Calculated properties

reduced-density amorphous InGaZnO4 (ρ = 4.75 g cm⁻³), Zn atom (bonded to 4 O; 2.04 Å from the defect) at an O vacancy holding one H (charge +1; as H on metal; the missing O was bonded to 2 Ga and 1 Zn; nearest metals Zn at 2.0 Å, Ga at 2.5 Å, Ga at 3.3 Å, In at 3.6 Å and In at 3.7 Å) by LAK on r²SCAN geometries (remark: such values missed their lab check; a learned potential made the glass; includes a lasting rearrangement of the glass) → ⁶⁷Zn quadrupole coupling C_Q (eQV_zz/h) -32.2 MHz